ZrZn2F8 [C2/m], (100) slab, 9.4 Å thick film
functional: PET-MAD-S 1.6 (machine-learned potential)
surface energy per unit area: 0.35 J m-2

Sn4Au4Cu3Ag [C2/m], (010) slab, 6.5 Å thick film
functional: r2SCAN+D3(BJ)-ATM
surface energy per unit area: 0.85 J m-2

NiCoZr2Sb2 [I-42d], (110) slab, 6.4 Å thick film
functional: hybrid DFT (HSE06)
remark: doubtful: it includes the strain energy of another functional's geometry
surface energy per unit area: 1.51 J m-2

Ga3Ru2Ca [Cmcm], (110) slab, 18.1 Å thick film
functional: r2SCAN+SOC
remark: doubtful: it includes the strain energy of another functional's geometry
surface energy per unit area: 1.43 J m-2

CuInS2 [Pnma], (100) surface, 19.2 Å film
functional: PET-OMAD-S (machine-learned potential)
surface energy per unit area: 0.37 J m-2

CoRh [P-3m1], (11-20) slab, 7.8 Å thick film
functional: PET-OMat-S (machine-learned potential)
surface energy per unit area: 2.23 J m-2

SnNiPd [P21/m], (100) slab, 7.7 Å thick film
functional: SG4
remark: doubtful: it includes the strain energy of another functional's geometry
surface energy per unit area: 1.54 J m-2

InScSr [P4/nmm], (100) slab, 9.8 Å thick film
functional: DFT (r2SCAN)
surface energy per unit area: 0.91 J m-2

ZnRu5Ta4 [P4/mmm], (110) slab, 6.7 Å thick film
functional: r2SCAN+SOC
remark: doubtful: it includes the strain energy of another functional's geometry
surface energy per unit area: 2.35 J m-2

CuAg5Au6 [Immm], (001) slab, 12.1 Å thick film
functional: EAM (force field)
surface energy per unit area: 1.02 J m-2

PtRu6 [C2/m], (100) slab, 4.4 Å thick film
functional: vdW-DF
remark: doubtful: it includes the strain energy of another functional's geometry
surface energy per unit area: 2.44 J m-2

InPd2Hf [P4/mmm], (110) slab, 9.5 Å thick film
functional: hybrid DFT (HSE06)
remark: doubtful: it includes the strain energy of another functional's geometry
surface energy per unit area: 1.21 J m-2

IrY3 [Pnma], (010) slab, 13.8 Å thick film
functional: DFT (r2SCAN)
surface energy per unit area: 1.02 J m-2

Pd8GaGe2 [Immm], (001) surface, 17.4 Å film
functional: DFT (PBEsol)
surface energy per unit area: 1.59 J m-2

Co4ZrP2 [P42/mnm], (001) slab, 3.5 Å thick film
functional: PET-OMat-S (machine-learned potential)
surface energy per unit area: 2.15 J m-2

KRbSb2S4 [C2], (100) slab, 15.2 Å thick film
functional: DFT (r2SCAN)
surface energy per unit area: 0.24 J m-2